Calculated properties

| crystal | symmetry | system | theory | remark | result |
|---|---|---|---|---|---|
| ordered Ba0.5Sr2.5OS2 | Cm | - | DFT-r2SCAN | - | formation energy per atom -2.5 eV per atom |
| Ti3MoIr2 intermetallic | Cmmm | - | DFT-PBEsol | - | lowest zone-center optical phonon frequency (negative if imaginary) 112.2 cm⁻¹ |
| cesium tin oxide (Cs2Sn2O3) | R-3m | - | DFT (LDA) | - | bulk modulus B 30 GPa |
| RbNaPH | P3m1 | - | DFT-HSE06 | - | volume per atom 25 Å^3/atom |
| L10 FeNi | - | - | HISS | doubtful: the cell isn't fully relaxed | lowest zone-center optical phonon frequency (negative if imaginary) 227.0 cm⁻¹ |
| ZnSiN2 | R3m | at 10 GPa | PBEsol on HSE06 bands+SOC | doubtful | direction-averaged hole drift mobility at 300 K 60.24 cm²/Vs; hole mobility within the (001) plane at 300 K 82.86 cm²/Vs; 300 K hole mobility along the crystallographic c axis 14.99 cm²/Vs |
| RuSi | P4/nmm | - | DFT-PBEsol | - | bulk modulus B 226 GPa |
| Ir2CoAl3 intermetallic | P-3m1 | - | DFT-PBEsol | - | ρλ figure of merit for basal-plane transport 19.11 10⁻¹⁶ Ω m²; ρ0λ along c 19.79 10⁻¹⁶ Ω m²; νH 0.299; polycrystalline longitudinal elastic wave velocity vl 5.686 km/s; aggregate shear-wave velocity VS 3.042 km/s; θD^el 432.8 K |